Calculated properties

## amorphous phase of InGaZnO4 (270 K/ps quench), O atom (neighbours Zn at 2.07 Å (which has 4 O), In at 2.12 Å (6 O), In at 2.15 Å (6 O), In at 2.17 Å (5 O)), non-defective cell, melt-quench realization 5
HSE06 ΔSCF on r2SCAN geometries results
remark: not checked against measurements; a learned potential made the glass
O 1s core-level binding energy shift relative to the O average in the defect-free film: 0.04 eV

## hydroxylated α-cristobalite SiO2(101) (single silanols, 4.9 OH/nm²), O atom (in BCl3HHfO2; bonded to H, B and Hf) of the adsorbed product of the step B-O-H* + HfCl4 → B-O-HfCl3* + HCl (earlier: BCl3 binds at O-H and loses Cl as HCl, then H2O replaces the grafted group's Cl with OH, releasing HCl (twice)), coverage 0.61 × 10¹⁴ cm⁻²
r2SCAN ΔSCF on r2SCAN+rVV10 geometries results
remark: not checked against measurements; the product may have lower forms
O 1s core-level shift with respect to O bound to 2 H atoms in gaseous H2O: -0.42 eV
initial-state contribution to the O 1s core-level shift relative to O bonded to 2 H in gas-phase H2O: 1.71 eV
final-state contribution to the O 1s core-level shift relative to O bonded to 2 H in gas-phase H2O: -2.13 eV